DFT results

monoclinic ZnBa2NAs(010) surface (space group P2_1/m, no. 11), film 4.1 angstroms in thickness | hybrid DFT (HSE06) | calculated band gap: 1.34 eV
cubic Ba-In-Bi compound BaInBi4 (space group F-43m, no. 216), Sb_{Bi} center, 25% Sb substitution | DFT (r2SCAN) (remark: doubtful: the cells may differ in a second way, such as a distortion that only some of them made, so their differences needn't come from the stated change) | reflectance at 589 nm: 60.34 % | refractive index at 589 nm: 2.514 | extinction coefficient at 589 nm: 3.606 | refractive index at 193 nm: 0.652 | extinction coefficient at 193 nm: 1.818
scandium palladium silicide (Sc2PdSi2), (100) slab, ~13 Å thick, indexed on the ordered crystal's axes | hybrid DFT (HSE06) | calculated band gap: 0.00 eV
CdI2-type SiS2, 2D form, N = 2 layers | HSE06+D3 | cleavage energy: 0.27 J/m²